Calculated properties

r²SCAN ΔSCF gives a Zn atom (with a share of the trapped electrons; neighbours O at 1.93, 2.02 and 2.14 Å; nearest metal Zn at 2.36 Å; 4.3 Å from the defect) at interstitial H (charge -1; as a hydroxyl; nearest metals Zn at 2.3 Å, In at 2.5 Å, Ga at 2.8 Å, In at 3.0 Å and Zn at 3.2 Å) in amorphous In-Ga-Zn oxide (In:Ga:Zn = 5:1:6) (remark: not checked against measurements; a learned potential made the glass; it may ionize in a larger cell; metals trap two of the electrons, and in HSE06 such forms are almost never as stable as charge +1; includes a lasting rearrangement of the glass; without the cell's charged background, about 0.2 eV higher per unit of positive charge) a ΔBE(Zn 2p) relative to the Zn mean in the defect-free film of -0.20 eV.
HSE06 ΔSCF on r²SCAN geometries gives a Zn atom (neighbours O at 1.82, 1.90 and 1.93 Å; nearest metal In at 3.02 Å; 2.03 Å from the defect) at an O vacancy (charge +2; the missing O was bonded to 1 In and 2 Zn; nearest metals Zn at 2.0 Å, In at 2.1 Å, Zn at 2.4 Å, Zn at 3.4 Å and Zn at 3.4 Å) in amorphous In-Zn oxide (In:Zn = 1:1) (remark: not checked against measurements; a learned potential made the glass; includes a lasting rearrangement of the glass; without the cell's charged background, about 0.2 eV higher per unit of positive charge) a ΔBE(Zn 2p) relative to the Zn mean in the defect-free film of 0.97 eV.
HSE06 ΔSCF on r²SCAN geometries predicts that a Zn atom (with a share of the trapped electrons; neighbours O at 1.98, 2.12 and 2.34 Å; nearest metal Zn at 2.40 Å; 3.78 Å from the defect) at interstitial H (charge -1; as a hydroxyl; nearest metals Ga at 2.4 Å, Ga at 2.5 Å, Zn at 2.8 Å, Ga at 2.8 Å and Zn at 3.3 Å) in amorphous Ga-Zn oxide (Ga:Zn = 1:2) (remark: not checked against measurements; a learned potential made the glass; it may ionize in a larger cell; metals trap two of the electrons, and in HSE06 such forms are almost never as stable as charge +1; includes a lasting rearrangement of the glass; without the cell's charged background, about 0.2 eV higher per unit of positive charge) has a ΔBE(Zn 2p) relative to the Zn mean in the defect-free film of -0.46 eV.
r²SCAN ΔSCF predicts that a Zn atom (neighbours O at 1.89, 1.96, 1.99 and 2.00 Å; nearest metal Zn at 2.92 Å; 2.22 Å from the defect) at an O vacancy (charge +2; the missing O was bonded to 2 In and 2 Zn; nearest metals Zn at 2.2 Å, In at 2.5 Å, In at 2.6 Å, Zn at 2.7 Å and Zn at 3.1 Å) in amorphous In-Zn mixed oxide with a molar In-to-Zn ratio of 1:2 (remark: not checked against measurements; a learned potential made the glass; without the cell's charged background, about 0.2 eV higher per unit of positive charge) has a ΔBE(Zn 2p) relative to the Zn mean in the defect-free film of 0.09 eV.
HSE06 ΔSCF on r²SCAN geometries predicts that a Zn atom (neighbours O at 1.94, 1.95 and 2.05 Å; H at 1.76 Å; nearest metal Zn at 2.62 Å; 1.76 Å from the defect) at an O vacancy holding two H (charge +2; as one H on metal and a hydroxyl; the missing O was bonded to 1 Ga and 3 Zn; nearest metals Zn at 1.8 Å, Zn at 1.9 Å, Ga at 2.2 Å, Zn at 2.9 Å and Ga at 3.3 Å) in amorphous oxide with a metal composition of In:Ga:Zn = 1:3:2 (remark: not checked against measurements; a learned potential made the glass; without the cell's charged background, about 0.2 eV higher per unit of positive charge) has a ΔBE(Zn 2p) relative to the Zn mean in the defect-free film of 0.31 eV.
LAK ΔSCF on r²SCAN geometries predicts that a Zn atom (neighbours O at 1.89, 1.89, 1.91 and 2.47 Å; nearest metal Zn at 3.02 Å) in amorphous In-Zn mixed oxide with a molar In-to-Zn ratio of 2:1 (pristine structure from quench run 3) (remark: not checked against measurements; a learned potential made the glass) has a ΔBE(Zn 2p) relative to the Zn mean in the defect-free film of 0.53 eV.
HSE06 ΔSCF on r²SCAN geometries gives a Zn atom (with a share of the trapped electrons; neighbours O at 1.97, 2.11 and 2.15 Å; nearest metal Ga at 2.58 Å; 1.71 Å from the defect) at an O vacancy holding one H (charge -1; as H on metal; the missing O was bonded to 1 In, 1 Ga and 1 Zn; nearest metals Ga at 1.6 Å, Zn at 1.7 Å, In at 2.5 Å, Zn at 3.2 Å and Ga at 3.2 Å) in amorphous oxide with a metal composition of In:Ga:Zn = 1:2:1 (remark: not checked against measurements; a learned potential made the glass; metals trap two of the electrons, and in HSE06 such forms are almost never as stable as charge +1; without the cell's charged background, about 0.2 eV higher per unit of positive charge) a ΔBE(Zn 2p) relative to the Zn mean in the defect-free film of -0.24 eV.
HSE06 ΔSCF on r²SCAN geometries predicts that a Zn atom (neighbours O at 1.94, 1.96, 1.96 and 2.11 Å; nearest metal Zn at 2.72 Å; 2.5 Å from the defect) at an O vacancy (charge +2; the missing O was bonded to 4 Zn; nearest metals Zn at 2.1 Å, Zn at 2.4 Å, Zn at 2.5 Å, Zn at 3.1 Å and Zn at 3.2 Å) in amorphous In-Zn mixed oxide with a molar In-to-Zn ratio of 1:5 (remark: not checked against measurements; a learned potential made the glass; includes a lasting rearrangement of the glass; without the cell's charged background, about 0.2 eV higher per unit of positive charge) has a ΔBE(Zn 2p) relative to the Zn mean in the defect-free film of 0.35 eV.
HSE06 ΔSCF on r²SCAN geometries predicts that a Zn atom (neighbours O at 1.86, 1.93 and 1.96 Å; nearest metal In at 2.98 Å; 3.28 Å from the defect) at interstitial H (charge +1; as a hydroxyl; nearest metals Ga at 2.4 Å, Zn at 2.6 Å, In at 2.7 Å, Ga at 3.2 Å and Zn at 3.3 Å) in amorphous InGaZnO4 of low density (4.75 g/cm³) (remark: not checked against measurements; a learned potential made the glass; includes a lasting rearrangement of the glass; without the cell's charged background, about 0.2 eV higher per unit of positive charge) has a ΔBE(Zn 2p) relative to the Zn mean in the defect-free film of 0.62 eV.
r²SCAN ΔSCF predicts that a Zn atom (neighbours O at 1.88, 1.89 and 1.95 Å; nearest metal Ga at 2.95 Å; 2.3 Å from the defect) at an O vacancy (charge +2; the missing O was bonded to 1 Ga and 3 Zn; nearest metals Zn at 2.2 Å, Zn at 2.3 Å, Zn at 2.3 Å, Ga at 2.7 Å and Zn at 3.2 Å) in amorphous In-Ga-Zn oxide (In:Ga:Zn = 1:1:2) (remark: not checked against measurements; a learned potential made the glass; without the cell's charged background, about 0.2 eV higher per unit of positive charge) has a ΔBE(Zn 2p) relative to the Zn mean in the defect-free film of 0.93 eV.
r²SCAN ΔSCF gives a Zn atom (neighbours O at 1.95, 2.13, 2.26, 2.28, 2.32 and 2.39 Å; nearest metal Ga at 3.11 Å) in amorphous Ga-Zn mixed oxide with a molar Ga-to-Zn ratio of 5:1 (pristine structure from quench run 5) (remark: not checked against measurements; a learned potential made the glass) a ΔBE(Zn 2p) relative to the Zn mean in the defect-free film of 0.10 eV.